| formula | space group | case | method | remark | result |
|---|---|---|---|---|---|
| La3Ti2O7 (101) | I4/mmm | outermost layer a half layer of La, subsurface O, La and O | r2SCAN meta-GGA | - | E_vac − EF 2.10 eV |
| TlNdS2 | R-3m | S_i | HSE06 hybrid DFT | further charges may be stable; 4f levels left out | transition level (0/2-) above Ev 1.26 eV; transition level (0/2-) below Ec 0.90 eV |